DFT results

[rVV10] Pt2Se2ClF3 in P1, same cell size and shape as Pt2Te2ClF3 (remark: without LO-TO splitting): top optical phonon = 438 cm-1
[r²SCAN] Cd3Zn2SeSTe3 in Cm: hole mass (harmonic mean over directions) = 0.249 m_e
[LDA] Mg2HgSTe2 in Imm2: volume = 29 Å³/atom
[PBEsol] Ge3C in R-3m: density = 5.556 g/cm³, mean distance to the nearest neighbour = 2.121 Å, lattice constant a = 3.627 Å, lattice constant c = 36.19 Å, mean distance from the Ge site to its first shell of neighbours = 2.238 Å
[r²SCAN] ZnHfO3 in Pnma: volume = 11 Å³/atom
[HISS] Co4CdInGe4 in C2/m: volume = 14 Å³/atom
[SevenNet-l3i5 (machine-learned potential)] MnBeGeSiAs4 in I-4: volume = 22 Å³/atom
[r2SCAN+D3(BJ)] AuAlS2 in Pccm: density = 5.440 g/cm³, mean distance to the nearest neighbour = 2.288 Å, lattice constant a = 4.538 Å, lattice constant b = 6.481 Å, lattice constant c = 5.980 Å, shortest distance from Au to another atom = 2.320 Å
[r²SCAN] CdSn2Se2Te in P3m1, -3% biaxial strain in the (0001) plane: strain normal to the (0001) plane = 3.905 %
[PBEsol+DMFT] V4CrFe in P4/mmm, +1% biaxial strain in the (001) plane: largest lasting moment of a d shell in the paramagnet = 0.209 μB, largest instantaneous moment of a d shell = 1.939 μB, mass enhancement of the quasiparticles = 1.283
[r²SCAN] γ''-NbNi3 in I4/mmm: density of states within about 0.2 eV of the Fermi level = 0.396 states/eV per atom, mean Fermi velocity = 4.213 10⁵ m/s, Drude plasma energy (mean over directions) = 4.255 eV, Drude plasma energy (in the basal plane) = 4.566 eV, Drude plasma energy (along c) = 3.553 eV, resistivity times mean free path, ρλ (mean over directions) = 13.35 10⁻¹⁶ Ω m²
[r2SCAN+SOC] TiNb2Ru3 in P4/mmm: density of states within about 0.2 eV of the Fermi level = 0.932 states/eV per atom
[PBEsol] W3Hg in Pm-3n, same cell size and shape as Ta3Hg (remark: without LO-TO splitting): top optical phonon = 147 cm-1
[HSEsol] Ti3Mo in Imma: volume = 16 Å³/atom
[MEAM (force field)] L12 PtNi3 in Pm-3m, -2% biaxial strain in the (110) plane (remark: without LO-TO splitting): top optical phonon = 294 cm-1
[rVV10] Sn2Cd3SeTe4 in R-3m: lowest optical phonon at the zone centre (negative if imaginary) = 25.11 cm⁻¹
[PBEsol+SOC] Nb3Co2In3 in P-62m: density of states within about 0.2 eV of the Fermi level = 0.516 states/eV per atom, largest spin moment on one atom = 0.853 μB, largest orbital moment on one atom, in size = 0.046 μB
[r²SCAN] MoNi5 in P4/mmm: volume = 11 Å³/atom
[PBEsol] RbSnSb in R3m, same cell size and shape as RbSnAs: calculated band gap = 0.4 eV
[r2SCAN+D3(BJ)-ATM] Ba2AlTaO6 in Fm-3m, under 2 GPa: static permittivity = 22
[r2SCAN+SOC] Zr3N2 in R-3m, at 3 GPa (remark: doubtful: the average over energy may be far from the value at the Fermi level itself, and can even change the other way): density of states within about 0.2 eV of the Fermi level = 0.424 states/eV per atom
[PBEsol] Ga4AlAs3Sb2 in R3m, -2.4% biaxial strain parallel to (10-10): lowest optical phonon at the zone centre (negative if imaginary) = 32.88 cm⁻¹
[HSE06] N2H8AtCl in F-43m, under 1.5 GPa: calculated band gap = 4.9 eV
[LDA] Ga4SnSb2Se in I-42m (remark: without LO-TO splitting): top optical phonon = 235 cm-1
[PBEsol+D3(BJ)] Rb2SrCdCl6 in Fm-3m: calculated band gap = 4.3 eV
[PBEsol] Sc2Cd in Cmcm: lowest optical phonon at the zone centre (negative if imaginary) = 46.10 cm⁻¹
[PET-OMat-S (machine-learned potential)] Al2Ga3N4P in Imm2: longitudinal speed of sound in a polycrystal = 7.437 km/s, transverse speed of sound in a polycrystal = 4.276 km/s, elastic Debye temperature = 604.1 K
[LDA] TiIrAg2 in P4/mmm: density of states within about 0.2 eV of the Fermi level = 1.109 states/eV per atom, mean Fermi velocity = 2.123 10⁵ m/s, largest spin moment on one atom = 0.064 μB, spin polarisation near the Fermi level = 16.41 %
[PET-MAD-S 1.6 (machine-learned potential)] Nb2Mo2CN2 in Imm2: volume = 12 Å³/atom
[PBEsol] FeNi2HgN in P4/mmm: density of states within about 0.4 eV of the Fermi level = 0.898 states/eV per atom, spin polarisation near the Fermi level = -27.86 %, largest spin moment on one atom = 2.011 μB
[r²SCAN] BeZnSe2 in Pmc21: highest zone-centre vibration of the computed cell = 518.1 cm⁻¹
[HSE06] PbGe in Pmm2, same cell size and shape as SnGe: calculated band gap = 0.0 eV